Computed values

RPBE predicts that Sb impurity at the bcc Mo Σ7 (321)[-111] symmetric tilt GB (one solute atom per 0.93 nm²) (remark: the same calculation in r2SCAN missed its lab check) has a segregation energy from a substitutional site in bulk Mo (negative if bound) (most stable site) of -0.99 eV.